DFT results

Compound; Space group; Theory; Result
cubic AlHfIrNi; F-43m, no. 216; DFT (r2SCAN); "log-log slope of magnetic moment versus volume 0.99; B 201 GPa"
trigonal Np2O9Rb3Sr; P-3m1, no. 164; DFT (r2SCAN); "NN Np–O separation 1.96 Å; NN Sr–O separation 2.47 Å; NN Rb–O separation 3.05 Å"